## NdIrInAlGa$_{3}$ (space group Fmmm)
SevenNet-l3i5 (machine-learned potential) results
remark: not the ground state
transverse speed of sound in a polycrystal: 1.934 km/s
elastic Debye temperature: 238.2 K

## (010) ZrInSb$_{2}$ surface (space group Amm2), 7.9 Å thick film
AM05 results
work function: 4.14 eV

## gallium oxide (Ga$_{2}$O$_{3}$) (space group R3m), substitutional Si impurity at the Ga site (5-fold site), site fraction 1/14
LAK results
remark: doubtful: it includes the strain energy of another functional's geometry
substitution energy: -0.27 eV

## SrCa5Zn4 (space group P4/mmm)
r2SCAN results
lattice constant a: 3.711 Å
lattice constant c: 20.91 Å
density: 3.168 g/cm³
mean distance to the nearest neighbour: 3.222 Å
shortest distance between two atoms: 3.152 Å

## PtSnMoS$_{6}$ (space group P312), 2D slab, 2 ML
r²SCAN+rVV10 results
mean distance to the nearest neighbour: 2.390 Å
height between the outermost atoms: 8.213 Å
mean spacing of the layers: 5.547 Å

## LaZrPd$_{2}$ (space group P4/mmm)
PBEsol results
lowest optical phonon at the zone centre (negative if imaginary): 59.66 cm⁻¹

## HgSnBi$_{2}$, slab model of the (11$\bar{2}$0) surface, film thickness ~9 Å, {110}-oriented with respect to the parent cubic axes
HISS results
theoretical band gap: 0.00 eV

## PbSnS2 (space group P-1), neutral Pb vacancy, 32-atom cell, from the pure elements
r²SCAN+rVV10 results
remark: doubtful: the cells may differ in a second way, such as a distortion that only some of them made, so their differences needn't come from the stated change
defect formation energy: 1.04 eV

## Ti$_{4}$O$_{5}$ (space group I4/m)
r2SCAN results
volume: 10.1 Å³ per atom

## trigonal PrLi3Sb2 (10-10) (space group P-3m1), film 3.9 angstroms in thickness
PBEsol results
surface energy: 0.97 J/m²

## (010) CuGeSiP$_{3}$ surface (space group Cm), 7.5 Å thick film
r2SCAN results
surface energy: 0.90 J/m²

## WSn$_{3}$S$_{5}$Se$_{3}$ (space group Cm), substitutional As impurity at the S site (site 1 of 3), site fraction 1/10
r²SCAN+SOC results
remark: doubtful: it includes the strain energy of another functional's geometry
substitution energy: 1.47 eV

## (010) AgCu$_{2}$AuSn$_{2}$ surface (space group Cmcm), 6.3 Å thick film
HISS results
theoretical band gap: 0.00 eV

## TaW4N5 (space group P-6m2), Se substituting for N (site 1 of 3), 1 in 20
HSE06 results
remark: doubtful: the cells may differ in a second way, such as a distortion that only some of them made, so their differences needn't come from the stated change
density of states within about 0.4 eV of the Fermi level: 0.283 states/eV per atom

## AlBiSe (space group P21/m), sheet, 1 layer
optB88-vdW results
ionization potential: 4.48 eV

## Mg$_{4}$GaSn (space group P4/mmm)
PBEsol results
density of states within about 0.2 eV of the Fermi level: 0.356 states/eV per atom
shear modulus (Hill average): 25.52 GPa
Young's modulus (Hill average): 64.02 GPa
elastic constant C11: 77.80 GPa
elastic constant C12: 21.42 GPa
elastic constant C13: 29.51 GPa

## BaCaAsF, slab model of the (101) surface, ca. 8 Å thick, in the ordered crystal's own setting, outermost Ca sites occupied by Pb
PBEsol results
ionization potential: 3.78 eV

## Na2SVO4F3 (space group P-1), neutral O vacancy (site 4 of 4), 44-atom cell
HISS results
theoretical gap between filled and empty levels: 4.489 eV
net spin moment of the cell: 8 μB
largest spin moment on one atom: 1.653 μB

## (110) ZrTiNbN$_{3}$ surface (space group I4mm), 6.6 Å thick film
PBEsol results
density of states within about 0.2 eV of the Fermi level: 0.449 states/eV per atom

## (100) Nb$_{2}$W$_{2}$Mo$_{3}$ surface (space group C2/m), 9.9 Å thick film
HSE03+SOC results
theoretical band gap: 0.00 eV

## TaMo$_{3}$S$_{4}$Te$_{4}$ (space group Pm)
HSE06 results
density of states within about 0.4 eV of the Fermi level: 0.231 states/eV per atom

## A15 Mo$_{3}$Ir, substitutional Hf impurity at the Mo site, 8.33% Hf-doped
r2SCAN results
remark: doubtful
density of states within about 0.4 eV of the Fermi level: 1.046 states/eV per atom

## IrPd$_{3}$Al$_{4}$ (space group R3), substitutional In impurity at the Al site (next to 6 Al, 2 Ir and 5 Pd), site fraction 1/16
HSE06 results
substitution energy: 1.35 eV

## AgCu9 (space group Pmmm)
MACE-MPA-0 (machine-learned potential) results
energy of formation: 0.04 eV per atom

## (11$\bar{2}$0) NaAgCdSe$_{2}$ surface (space group P3m1), 4.3 Å thick film
PET-MAD-S 1.6 (machine-learned potential) results
surface energy: 0.38 J/m²

## Rb$_{4}$PtAs$_{2}$ (space group R$\bar{3}$m), substitutional Te impurity at the As site, site fraction 1/8
r2SCAN results
density of states within about 0.4 eV of the Fermi level: 0.684 states/eV per atom

## Cs$_{4}$RhO$_{4}$ (space group I4/m)
r²SCAN+D3(BJ) results
remark: not the ground state
net moment: 0.33 μB per atom

## ScAs, (001) film, about 14 Å thick
N12-SX results
density of states within about 0.2 eV of the Fermi level: 0.067 states/eV per atom

## Ir$_{2}$AgPt$_{3}$Ni$_{2}$Al$_{8}$ (space group Amm2)
PET-OMat-S (machine-learned potential) results
remark: doubtful: it relaxed to a cell whose proportions differ from the given one's by over 8%
shear modulus (Hill average): 48.37 GPa
Young's modulus (Hill average): 131.8 GPa
highest zone-centre vibration of the computed cell: 393.0 cm⁻¹
energy of mixing from IrPt2NiAl4 and IrAg2NiAl4 in the I4mm structure: 11.56 meV/atom
Poisson's ratio (Hill average): 0.362
longitudinal speed of sound in a polycrystal: 4.652 km/s

## Cd$_{7}$ZnSe$_{8}$ (space group Cm), neutral Se vacancy (site 8 of 8), 32 atoms/cell
TASK results
theoretical widest gap near the Fermi level: 2.144 eV
theoretical gap between filled and empty levels: 2.144 eV

## RbGdO2 (space group R-3m)
HISS results
theoretical band gap: 5.31 eV

## SrCaN$_{4}$ (space group C2), substitutional Lu impurity at the Sr site, site fraction 1/4
PBEsol results
lattice constant a: 6.348 Å
lattice constant b: 3.960 Å
lattice constant c: 6.479 Å
mean distance from the doped site to its 10 nearest neighbours: 2.527 Å
change in volume per atom: -3.312 %